First-principles data

| compound | theory | remark | static dielectric constant |
|---|---|---|---|
| melt-quenched amorphous In15Sn9.8Mg9W3.8O62.4 | r2SCAN meta-GGA | a learned potential made the glass | 14.6 |